Simulation summary

formula, symmetry, system, method, a-axis lattice constant [Å], unit-cell parameter c [Å], mass density [g cm⁻³], avg. NN distance rNN [Å], minimum first-shell distance around Bi [Å], maximum distance from Bi to its first-shell neighbors [Å]
rhombohedral Bi2Mo3Zr3, R32, -2% biaxial strain in the (0001) plane, PBE, 7.508, 9.640, 10.37, 2.768, 2.975, 3.038